r2SCAN+rVV10 predicts that a capacitor at V = 0 (film: wurtzite ZnO (0001), both electrodes: TiC (111) with C termination) (MFM stack with abrupt interfaces, single-domain FE of 8 cation layers, rock-salt-phase TiC strained to the FE lattice) (remark: not checked against measurements; the electrode is strained by up to 5.7%; an electrode reconstructed; a band edge is near the Fermi level in r2SCAN+rVV10, so carriers may spill into the film) has a zero-field Pz of the mid-film structure (layered hexagonal reference) of 87.4 μC cm⁻².
r2SCAN+rVV10 predicts that a shorted capacitor of polar (Pca21) Hf0.5Zr0.5O2 (001) between O-ended RuO2(100) electrodes (8 cation planes thick, ordered alloy, rutile RuO2 strained to fit the film, abrupt single-domain model, polarization counted from cubic fluorite, with 1/2 O removed and 1/2 F added for each outermost cation at its top interface, polarized away from the top interface) (remark: not checked against measurements) has a Pz(mid-film structure) − Pz(cubic fluorite) at zero field of 41.5 μC cm⁻², an out-of-plane strain ε33 at the film's midplane (reference: bulk at the same in-plane lattice) of 0.3 % and an avg. out-of-plane polar cation–anion offset (bulk) of 0.29 angstrom.